Computed values

Task: estimate the r²SCAN result for BeUN$_2$ in No. 63.
Answer: ρ 10.80 g/cm3, formation energy with respect to competing phases 58 meV per atom, cohesive energy 6.11 eV atom⁻¹ and DOS(E$_F$) 0.09 per eV per atom

Task: estimate the PBE result for α-BiB3O6 in C2.
Answer: ρ 4.51 g/cm3, formation energy with respect to competing phases -3 meV per atom and cohesive energy 6.15 eV atom⁻¹
Experimentally, BiB3O6 (C2) has a density of 5.033 g/cm³ (α, single crystal).

Task: estimate the r2SCAN+rVV10 result for Cu$_2$S in No. 129.
Answer: ρ 5.15 g/cm3, formation energy with respect to competing phases 77 meV per atom and cohesive energy 3.93 eV atom⁻¹
As measured, Cu2S (chalcocite, P21/c) has a density of 5.77 g/cm³. As measured, Cu2S (phase not stated) has a cohesive energy of 3.55 eV per atom (heats of formation).

Q: What does r²SCAN give for Ru$_2$TiSi in No. 225?
A: The ρ is 8.72 g/cm3 and the cohesive energy is 6.45 eV atom⁻¹.

Q: What does PBE give for Mg$_2$Pd in No. 225?
A: The ρ is 4.08 g/cm3, the formation energy with respect to competing phases is 120 meV per atom, the cohesive energy is 2.65 eV atom⁻¹ and the DOS(E$_F$) is 0.32 per eV per atom.

Task: estimate the r2SCAN+rVV10 result for CaC$_4$ in No. 166.
Answer: ρ 2.27 g/cm3, formation energy with respect to competing phases 23 meV per atom, cohesive energy 6.68 eV atom⁻¹ and DOS(E$_F$) 0.24 per eV per atom

Q: What does r²SCAN give for GaGe3O6 in Pmn21?
A: The ρ is 5.66 g/cm3, the formation energy with respect to competing phases is 85 meV per atom, the cohesive energy is 4.82 eV atom⁻¹ and the DOS(E$_F$) is 0.03 per eV per atom.

Q: What does r²SCAN give for La$_3$Ru$_2$Rh$_4$Ga$_9$ in No. 65?
A: The ρ is 8.57 g/cm3, the cohesive energy is 4.69 eV atom⁻¹ and the DOS(E$_F$) is 0.58 per eV per atom.

Q: What does r2SCAN+rVV10 give for LaPtAu in No. 74?
A: The ρ is 14.12 g/cm3, the formation energy with respect to competing phases is 177 meV per atom, the cohesive energy is 5.56 eV atom⁻¹ and the DOS(E$_F$) is 0.84 per eV per atom.

Q: What does r2SCAN+U+rVV10 give for RbMnTiO$_4$ in No. 12?
A: The ρ is 4.62 g/cm3.

Q: What does r²SCAN give for La2YbO4I in P4/mmm?
A: The ρ is 6.78 g/cm3, the formation energy with respect to competing phases is 106 meV per atom and the cohesive energy is 6.10 eV atom⁻¹.

Q: What does r2SCAN+rVV10 give for LuInSe$_2$ in No. 166?
A: The ρ is 6.91 g/cm3, the formation energy with respect to competing phases is 38 meV per atom and the cohesive energy is 4.59 eV atom⁻¹.

Q: What does r²SCAN give for montroydite (HgO) in Pnma?
A: The ρ is 10.74 g/cm3, the formation energy with respect to competing phases is -389 meV per atom and the cohesive energy is 2.05 eV atom⁻¹.
Experiment gives it a density of 11.1 g/cm³ (montroydite, orthorhombic, 277 K) and a cohesive energy of 2.0619 eV per atom (rhombic, 0 K).

Task: estimate the r²SCAN result for PtRhF8 in C2.
Answer: ρ 5.89 g/cm3 and cohesive energy 3.36 eV atom⁻¹

Q: What does r²SCAN give for ferroelectric KH$_2$PO$_4$?
A: The ρ is 2.33 g/cm3, the formation energy with respect to competing phases is -23 meV per atom and the cohesive energy is 4.50 eV atom⁻¹.
In experiments on KH2PO4 (I-42d), the density is 2.34 g/cm³ (single crystal, 293 K).

Task: estimate the r²SCAN result for Fe2Ge in P6/mmm.
Answer: ρ 6.94 g/cm3, cohesive energy 4.16 eV atom⁻¹ and DOS(E$_F$) 0.585 per eV per atom